Simulation summary

* Na2NpBr6 (P4_2/mnm, tetragonal): r2SCAN+rVV10 net magnetic moment μ 0.33 Bohr magnetons per atom
* V6NiSb (Pm-3): r2SCAN N(E_F) 0.81 per eV per atom